Compound; Case; Theory; Remark; Result
SiO2(101) surface in the α-cristobalite phase with a silanol number of 4.9 OH/nm² (single silanols); etch step (*NH)SiF2(CH3) + HCl(g) → *NH2 + SiClF2(CH3)(g) (HCl breaking the last Si-N back bond), cell area 1.63 nm²; HSE06-D3(BJ)//r2SCAN+rVV10 with a ωB97M-V cluster correction; not checked against measurements; "adsorption energy before reaction (negative if bound) -0.29 eV; reaction energy (from the separated reactants to the separated products) 0.08 eV; reaction energy (from the separated reactants to the adsorbed products, before desorption) -0.43 eV; desorption energy of the gaseous product 0.51 eV"
β-Si3N4(0001) with 6.0 NH2 and 6.0 NH per nm²; etch step (*N)2(*NH)Si(OCH3) + HCl(g) → (*N)2(*NH)SiCl + CH3OH(g) (HCl replacing OCH3), 1.50 nm² cell; HSE06-D3(BJ)//r2SCAN+rVV10; "not checked against measurements; a proton is already shared or passed in the adsorbed state"; adsorption energy before reaction (negative if bound) -1.10 eV
amorphous InGaZnO4 with 6.9 × 10¹⁴ OH groups/cm²; reaction O-H* + Zr(NMe2)4 → O-Zr(NMe2)3* + HNMe2 (first ligand exchange), cell area 1.16 nm²; RPBE//r2SCAN+rVV10; "not checked against measurements; crowded by its periodic images; one patch of a glass that a learned potential made"; adsorption energy before reaction (negative if bound) 0.19 eV
otherwise chlorine-covered germanium (001)-(2×1) surface; reaction SnCl4(g) → SnCl3* + Cl* (dissociative adsorption) at the two atoms of one dimer (bare Ge and bare Ge), 2.56 nm² supercell; rev-vdW-DF2//r2SCAN+rVV10; not checked against measurements; "adsorption energy before reaction (negative if bound) -0.65 eV; reaction energy (from the separated reactants to the product) -1.48 eV"
hydroxyl-covered β-Ga2O3(010) surface bearing 5.8 terminal and 5.8 bridging OH groups nm⁻²; reaction OH* + MeOH → OMe* + H2O (surface group's replacement), 1.37 nm² supercell; r2SCAN+rVV10; not checked against measurements; "adsorption energy before reaction (negative if bound) -1.04 eV; reaction energy (from the separated reactants to the separated products) 0.00 eV; reaction energy (from the separated reactants to the adsorbed products, before desorption) -0.64 eV; desorption energy of the gaseous product 0.64 eV"
clean GaAs(001)-β2(2×4); "reaction Si2H6(g) → SiH3* + SiH3* (dissociative adsorption; SiH3 goes to the Ga atom and SiH3 to the As atom) at a threefold atom at the trench's edge and the dimer atom that it bears (bare Ga and bare As), 2.55 nm² supercell"; r2SCAN+rVV10; not checked against measurements; "adsorption energy before reaction (negative if bound) -0.59 eV; reaction energy (from the separated reactants to the product) -1.12 eV"
hydroxylated α-Al2O3(0001), with 15.3 bridging OH per nm²; "reaction O-H* + InMe2(dmp) → O-InMe(dmp)* + CH4 (first ligand exchange; dmp = 3-dimethylaminopropyl), 1.37 nm² cell"; RPBE//r2SCAN+rVV10; "not checked against measurements; a bond of the adsorbed molecule has already changed"; adsorption energy before reaction (negative if bound) 0.64 eV
hydroxylated anatase TiO2(001), with 4.7 terminal OH per nm²; reaction O-H* + GaMe3 → O-GaMe2* + CH4 (first ligand exchange), 1.28 nm² cell; rev-vdW-DF2//r2SCAN+rVV10; not checked against measurements; "adsorption energy before reaction (negative if bound) -0.73 eV; reaction energy (from the separated reactants to the separated products) -1.48 eV; reaction energy (from the separated reactants to the separated products, at the best site found) -1.97 eV; reaction energy (from the separated reactants to the adsorbed products, before desorption) -1.64 eV; desorption energy of the gaseous product 0.15 eV"